First-principles data

At the r2SCAN level, a (0001)-oriented trigonal Co1 Ni2 surface (space group P-3m1, #164) (6.0 Å thick layer) shows a work function of 4.69 eV.